Simulation summary

Crystal  Space group  Case  Method  Remark  Result
β-Si3N4  P63/m  Sn on Si's site, charge 0, atom: N with 2 Si at 1.70 Å and 1 Sn at 1.97 Å, 2.0 Å from the defect  PBEsol ΔSCF on r2SCAN geometries  such values missed their lab check  N 1s core-level shift relative to the same site in the perfect crystal -0.30 eV; N 1s core-level binding energy shift relative to the average over N sites in the perfect crystal -0.20 eV
amorphous HfO2 with 6.7 OH per nm²  -  N atom (bonded to 2 C and Si) of intact adsorbed SiMe2(NMe2)2, coverage 0.84 per nm²  r2SCAN ΔSCF on r2SCAN+rVV10 geometries  not checked against measurements; one small patch, and a learned potential made the glass  N 1s CLS (ref.: N bonded to 2 C and 1 Si in BDMADMS gas) -0.41 eV; initial-state shift ΔE_init(N 1s) relative to N bonded to 2 C and Si in a free SiMe2(NMe2)2 molecule 0.48 eV; core-hole screening component of the N 1s XPS chemical shift (relative to N with 2 C and one Si as bonded neighbors in SiMe2(NMe2)2 vapor) -0.89 eV
pristine molybdenum (110) substrate  -  N atom (in C2H6N; bonded to 2 C, and to 2 Mo of the surface) of the adsorbed product of the step SiMe3* → SiMe2* + Me* (earlier: SiMe3(NMe2) dissociates at its bond to NMe2), coverage 0.89 per nm²  RPBE ΔSCF on r2SCAN+rVV10 geometries  not checked against measurements; the product may have lower forms  N 1s core-level shift vs. N bound to 2 C and Si in gas-phase DMATMS after adding the work function of the adsorbate-free surface -0.75 eV
am-SiO2 with a surface OH concentration of 4.1 per nm²  -  N atom (in a molecule with no bond to the surface; bonded to H and 2 C; accepting an H bond from O) of intact adsorbed HNMe2, coverage 0.69 per nm²  HSE06 ΔSCF on r2SCAN+rVV10 geometries  not checked against measurements; one small patch, and a learned potential made the glass; the surface is metastable, as it has a lower form; at best metastable, as a reacted form is lower  core-level N 1s binding-energy shift (relative to N bonded to H and 2 C in gaseous HNMe2) 1.04 eV
pristine ruthenium (0001) substrate  -  N atom (in H3NSi3; bonded to 3 Si, and to Ru of the surface) of reacted trisilylamine (split into H6NSi3 (on Ru) and 3 × H (on Ru)), coverage 0.99 per nm²  RPBE ΔSCF on r2SCAN+rVV10 geometries  not checked against measurements; other products may be lower  N 1s chemical shift from nitrogen bonded to 3 Si in the free SiH3(NSi2H6) molecule, vacuum-referenced by adding the adsorbate-free surface's work function -1.66 eV
C  Fd-3m  N on C's site next to Si on C's site, charge -1, atom: N with 2 C at 1.38 Å and 1 Si at 1.62 Å, part of the defect  r2SCAN ΔSCF  such values missed their lab check  N 1s core-level binding energy shift relative to substitutional N on the C site in charge state +1 -6.54 eV; initial-state N 1s binding-energy shift with respect to the N_C defect with charge +1 -7.27 eV; core-hole screening contribution to the N 1s binding-energy shift with respect to substitutional N_C with charge +1 0.73 eV
clean GaAs(110) slab  -  N atom (in C6H18HfN3; bonded to 2 C and Hf, and to Ga of the surface) of the adsorbed product of the step Hf(NMe2)4 → Hf(NMe2)3* + NMe2*, coverage 0.74 per nm²  HSE06 ΔSCF on r2SCAN+rVV10 geometries  not checked against measurements; the product may have lower forms  shift of the nitrogen 1s binding energy from that of nitrogen bonded to 2 C and one Hf in tetrakis(dimethylamino)hafnium vapour 0.92 eV
am-Al2O3 with a surface OH concentration of 7.2 per nm²  -  N atom (bonded to 2 H and N, and to Al of the surface) of intact adsorbed N2H4, coverage 0.90 per nm²  PBEsol ΔSCF on r2SCAN+rVV10 geometries  not checked against measurements; one small patch, and a learned potential made the glass; the surface is metastable, as it has a lower form  N 1s core-level shift with respect to N bound to 2 H and another N in gaseous N2H4 1.02 eV
hydroxylated β-Ga2O3(010) surface with 5.8 terminal and 5.8 bridging OH groups per nm²  -  N atom (in C9H24HfN3; bonded to 2 C and Hf; one of 3 alike) of the adsorbed product of the step O-H* + Hf(NEtMe)4 → O-Hf(NEtMe)3* + HNEtMe, coverage 0.73 per nm²  PBEsol ΔSCF on r2SCAN+rVV10 geometries  not checked against measurements; the product may have lower forms  N 1s core-level shift relative to N bonded to 2 C and one Hf in gas-phase Hf(NEtMe)4 -1.03 eV
wurtzite aluminum nitride  P6_3mc, no. 186  N-on-Al antisite defect (NAl), charge 0, atom: N with 3 Al at 1.80 to 1.81 Å, 3.1 Å from the defect  HSE06 ΔSCF on r2SCAN geometries  such values missed their lab check  EB(N 1s) − EB(N 1s, perfect crystal) -1.73 eV
zircon-type hafnium orthosilicate  -  O-site N complexed with a vacancy on the O sublattice (NO–VO), charge +1, atom: N with 1 Si at 1.63 Å and 2 Hf at 2.15 Å, part of the defect  r2SCAN ΔSCF  such values missed their lab check  N 1s core-level binding energy shift relative to substitutional N on the O site in charge state -1 1.25 eV; initial-state N 1s binding-energy shift with respect to the N_O defect with charge -1 1.28 eV; core-hole screening contribution to the N 1s binding-energy shift with respect to substitutional N_O with charge -1 -0.03 eV
bare NiSi (010) substrate (Pnma axes, b < a, c)  -  N atom (bonded to N and O, and to Si of the surface) of intact adsorbed N2O, coverage 0.89 per nm²  PBEsol ΔSCF on r2SCAN+rVV10 geometries  not checked against measurements; the thin slab distorts; the surface is metastable, as it has a lower form; at best metastable, as a reacted form is lower; a bond of the surface opens  core-level N 1s binding-energy shift (relative to N bonded to N and O in gaseous N2O, after adding the adsorbate-free surface's work function) -7.92 eV
SiO2 on Si3N4  -  N atom (bonded to 3 Si at 1.67 to 1.84 Å; 1.8 Å from the defect's centre; 1.8 Å into the amorphous Si3N4 from the interface) at a Si dangling bond (backed by two N and one O) (charge 0; spin moment 1 μB; 0.7 Å into the amorphous Si3N4 from the interface) in a stack  r2SCAN ΔSCF on HSE06 geometries  atoms' shifts narrowly missed their lab check; one small model of the interface; the mean of any spin-split line  N 1s BE shift vs. the same atom without the defect -0.05 eV
2H-MoS2  P63/mmc  N on S's site next to a vacancy of S, 2H polytype, at the measured lattice, charge +1, atom: N with 3 Mo at 1.93 Å, part of the defect  PBEsol ΔSCF on r2SCAN geometries  such values missed their lab check  N 1s core-level binding energy shift relative to substitutional N on the S site in charge state -1 2.05 eV
epitaxial Al0.25Ga0.75N constrained to the in-plane lattice of its GaN(0001) substrate  -  N atom (bonded to 1 Al at 1.91 Å and 3 Ga at 1.95 to 1.96 Å; 3.9 Å from the defect's centre; 3.5 Å into the Al0.25Ga0.75N from the interface at the Ga face (0001) of GaN) at interstitial H (charge -1; 2.3 Å into the Al0.25Ga0.75N from the interface at the Ga face (0001) of GaN) in a stack  HSE06 ΔSCF  atoms' shifts narrowly missed their lab check; one small model of the interface; the alloy is an ordered stand-in  N 1s BE shift vs. the same atom without the defect -0.30 eV
Si(100)-(2×1) with one OH and one H coadsorbed on each dimer in a non-alternating arrangement along the row  -  N atom (in C12H33HfN4; bonded to 2 C and Hf; accepting an H bond from O; one of 3 alike) of reacted Hf(NEtMe)4 (turned into C12H33HfN4 (with H from the slab, on O)), coverage 0.42 per nm²  r2SCAN ΔSCF on r2SCAN+rVV10 geometries  not checked against measurements; other products may be lower  N 1s core-level shift relative to N bonded to 2 C and one Hf in gas-phase Hf(NEtMe)4 -0.68 eV; N 1s binding energy shift excluding final-state screening, with respect to N bonded to 2 C and Hf in gas-phase TEMAHf 0.39 eV; final-state contribution to the N 1s core-level shift relative to N bonded to 2 C and Hf in gas-phase Hf(NEtMe)4 -1.07 eV
hexagonal gallium(III) nitride  -  vacancy on the N sublattice complexed with H in an interstitial position (V_N–H_i), charge 0, atom: N with 4 Ga at 1.92 to 1.96 Å, 3.3 Å from the defect  HSE06 ΔSCF on r2SCAN geometries  such values missed their lab check  EB(N 1s) − EB(N 1s, perfect crystal) -0.38 eV
bare monoclinic ZrO2(-111)  -  N atom (in C6H18N3Zr; bonded to 2 C and Zr, and to Zr of the surface; N-C 1.46 to 1.47 Å, N-Zr 2.24 Å, N-surface Zr 2.32 Å) of reacted Zr(NMe2)4 (split into C6H18N3Zr (on O and Zr) and C2H6N (on Zr)), coverage 0.75 per nm²  PBEsol ΔSCF on r2SCAN+rVV10 geometries  not checked against measurements; other products may be lower  ΔBE(N 1s) relative to N bound to 2 C and Zr in Zr(NMe2)4(g) 0.38 eV
pristine tungsten (110) substrate  -  N atom (in C8H22MoN4; bonded to 2 C and Mo, and to W of the surface; N-C 1.45 to 1.47 Å, N-Mo 2.20 Å, N-surface W 2.12 Å) of reacted Mo(NMe2)4 (split into C8H22MoN4 (on W) and 2 × H (on W)), coverage 0.88 per nm²  PBEsol ΔSCF on r2SCAN+rVV10 geometries  not checked against measurements; other products may be lower  core-level N 1s binding-energy shift (relative to N bonded to 2 C and Mo in gaseous Mo(NMe2)4, after adding the adsorbate-free surface's work function) 0.54 eV
TiN(001)/a-HfO2/TiN(001) stack  -  N atom (bonded to 5 Ti at 2.12 to 2.23 Å and 1 Hf at 2.16 Å; 2.9 Å from the defect's centre; in the electrode's outer plane) at an N vacancy (in the electrode's outer plane) in a stack  LAK ΔSCF on r2SCAN geometries  atoms' shifts narrowly missed their lab check; one small model of the interface; the stack has a lower, rebuilt form  N 1s BE shift vs. the same atom without the defect 0.21 eV
clean RuAl(110) slab  -  N atom (bonded to 3 H, and to Ru of the surface) of intact adsorbed NH3, coverage 1.00 per nm²  r2SCAN ΔSCF on r2SCAN+rVV10 geometries  not checked against measurements  N 1s chemical shift from nitrogen bonded to 3 H in the free NH3 molecule, vacuum-referenced by adding the adsorbate-free surface's work function -0.53 eV; initial-state N 1s CLS vs N bonded to 3 H in NH3(g), after adding Φ of the adsorbate-free surface 2.74 eV; screening contribution to the N 1s binding energy shift with respect to N bound to 3 H in gaseous NH3, with the work function of the adsorbate-free surface added -3.27 eV
clean NiAl(110) slab  -  N atom (bonded to 2 H and N) of intact adsorbed N2H4, coverage 1.08 per nm²  RPBE ΔSCF on r2SCAN+rVV10 geometries  not checked against measurements  N 1s binding energy shift with respect to N bound to 2 H and another N in gaseous N2H4 (adsorbate-free surface's work function added) -1.54 eV
polar-oriented Al0.25Ga0.75N with Si3N4 overlayers  -  N atom (bonded to 4 Ga at 1.94 to 1.96 Å; 5.9 Å into the Al0.25Ga0.75N from the interface at the N face (000-1) of Al0.25Ga0.75N) in a stack  PBEsol ΔSCF on HSE06 geometries  atoms' shifts narrowly missed their lab check; one small model of the interface  EB − ⟨EB⟩ for N 1s (average taken inside the Al0.25Ga0.75N) 0.11 eV; N 1s BE shift due to initial-state effects, relative to the average BE inside the Al0.25Ga0.75N 0.25 eV; final-state part of the N 1s CLS (vs. Al0.25Ga0.75N interior mean) -0.14 eV
clean MgO(100) slab  -  N atom (bonded to H and 2 C, and to Mg of the surface) of intact adsorbed HNMe2, coverage 0.71 per nm²  r2SCAN ΔSCF on r2SCAN+rVV10 geometries  not checked against measurements  core-level N 1s binding-energy shift (relative to N bonded to H and 2 C in gaseous HNMe2) -0.12 eV; initial-state part of the N 1s shift (relative to N bonded to H and 2 C in gaseous HNMe2) 1.01 eV; final-state (screening) part of the N 1s shift (relative to N bonded to H and 2 C in gaseous HNMe2) -1.13 eV
bare a-InGaZnO4  -  N atom (in C2H6N; bonded to 2 C, and to Ga of the surface) of the adsorbed product of the step Ta(NMe2)5 → Ta(NMe2)4* + NMe2*, coverage 0.86 per nm²  HSE06 ΔSCF on r2SCAN+rVV10 geometries  not checked against measurements; one small patch, and a learned potential made the glass; the product may have lower forms  core-level N 1s binding-energy shift (relative to N bonded to 2 C and Ta in gaseous Ta(NMe2)5, the mean over its unlike such atoms) 1.13 eV
bare TiN(100)  -  N atom (bonded to 3 Si, and to Ti of the surface) of intact adsorbed trisilylamine, coverage 0.86 per nm²  PBEsol ΔSCF on r2SCAN+rVV10 geometries  not checked against measurements; at best metastable, as a reacted form is lower  N 1s chemical shift from nitrogen bonded to 3 Si in the free SiH3(NSi2H6) molecule, vacuum-referenced by adding the adsorbate-free surface's work function -2.02 eV
pristine copper (111) substrate  -  N atom (bonded to 2 F, and to 2 Cu of the surface) of intact adsorbed NF2, coverage 1.14 per nm²  RPBE ΔSCF on r2SCAN+rVV10 geometries  not checked against measurements  N 1s chemical shift from nitrogen bonded to 3 H in the free NH3 molecule, vacuum-referenced by adding the adsorbate-free surface's work function -0.30 eV
Ir(111)-(2×2) with 0.25 ML of O in fcc sites  -  N atom (in C6H19N3Si; bonded to 2 C and Si) of reacted SiH(NMe2)3 (rearranged), coverage 0.98 per nm²  r2SCAN ΔSCF on r2SCAN+rVV10 geometries  not checked against measurements; other products may be lower; the hole is probably overscreened in this small cell  work-function-corrected N 1s BE shift (adsorbate-free surface Φ added) relative to N coordinated to 2 C and one Si in tris(dimethylamino)silane (TDMAS) vapor 1.36 eV; final-state (screening) part of the N 1s shift (relative to N bonded to 2 C and Si in gaseous SiH(NMe2)3, after adding the adsorbate-free surface's work function) -1.26 eV
2H-WS2  P63/mmc  Cl on S's site next to N on S's site, 2H polytype, at the measured lattice, charge 0, atom: N with 3 W at 2.00 to 2.01 Å, part of the defect  PBEsol ΔSCF on r2SCAN geometries  such values missed their lab check  N 1s core-level binding energy shift relative to substitutional N on the S site in charge state -1 0.68 eV